Within WC, VPd3 (Pm-3m) is found to have a density of states within about 0.4 eV of the Fermi level of 1.002 states/eV per atom, a spin polarisation near the Fermi level of 76.14 % and a largest spin moment on one atom of 1.293 μB. C2 Ga1 P1 Zr4 (P6̄m2, #187) was studied in r2SCAN, where its density of states within about 0.4 eV of the Fermi level equals 0.358 states/eV per atom. Within r2SCAN, V_{Zr}× (site 3 of 3) in C3 Sn2 Zr5 (P1̄, #2) (30 atoms/cell) is found to have a density of states within about 0.4 eV of the Fermi level of 0.316 states/eV per atom. Ir substituting for Al in B2 NiAl (Pm-3m) (1 in 16) was studied in HSE06, where its density of states within about 0.4 eV of the Fermi level equals 0.265 states/eV per atom.